{"formula": "In5NAs4", "sg": "R3m", "xc": "MACE-MPA-0 (machine-learned potential)", "stiffness matrix element C44 [GPa]": 17.59, "Hill-averaged Poisson ratio": 0.351, "calculated Vickers hardness (empirical relation) [GPa]": 2.964, "polycrystalline longitudinal elastic wave velocity vl [km s⁻¹]": 3.935, "isotropic aggregate VS [km s⁻¹]": 1.887, "Debye temperature from elastic constants [K]": 211.2}
{"formula": "Zn3InAlO6", "sg": "R3m", "case": "at 7.5 GPa", "xc": "DFT (PBEsol)", "change in cell volume [%]": -4.699}
{"formula": "Fe2Co3Ag3", "sg": "P4mm", "case": "on the lattice of Fe2Co3Cu3", "xc": "DFT-LDA", "D(E) averaged from about 0.2 eV below to about 0.2 eV above EF [states/eV per atom]": 0.763, "spin polarization near the Fermi level [%]": -41.23, "max. atomic spin moment ms [μ_B]": 2.525}
{"formula": "In2GaAlO6", "sg": "P-6m2", "xc": "DFT (PBEsol)", "computed Eg (direct) [eV]": 2.107}
{"formula": "AlGa2Sb3", "sg": "P3m1", "xc": "MACE-MPA-0 (machine-learned potential)", "stiffness matrix element C44 [GPa]": 22.11, "Hill-averaged Poisson ratio": 0.284, "calculated Vickers hardness (empirical relation) [GPa]": 3.858, "polycrystalline longitudinal elastic wave velocity vl [km s⁻¹]": 4.144, "isotropic aggregate VS [km s⁻¹]": 2.276, "Debye temperature from elastic constants [K]": 243.5}
{"formula": "Mg2ZnO3", "sg": "P3m1", "case": "biaxial ε∥ = +0.8%, (0001) plane", "xc": "PBEsol+D3", "computed electronic band gap [eV]": 2.0}
{"formula": "Y2ScTaO7", "sg": "Cmmm", "case": "on the lattice of La2ScTaO7", "xc": "DFT (PBE)", "average nearest-neighbor distance [Å]": 2.149, "Y-site bond length averaged over the 6 nearest neighbours [Å]": 2.367}
{"formula": "wurtzite copper(I) chloride", "xc": "MACE-MPA-0 (machine-learned potential)", "formation enthalpy [eV per atom]": -0.5, "lab value": "CuCl (nantokite, F-43m): formation enthalpy -137.2 kJ/mol (298 K)"}
{"formula": "Rh3Co7", "sg": "P3m1", "xc": "PET-OMat-S (machine-learned potential)", "average volume per atom [A^3/atom]": 12}
{"formula": "Zr2Sn2SSe7", "case": "two-dimensional crystal", "xc": "DFT (PBE)", "computed electronic band gap [eV]": 0.0}
{"formula": "TaNb3C4", "sg": "C2/m", "xc": "PW91", "D(E) averaged from about 0.2 eV below to about 0.2 eV above EF [states/eV per atom]": 0.366}
{"formula": "TaNbO5", "sg": "Pm", "xc": "DFT-LDA", "computed Eg (direct) [eV]": 2.407}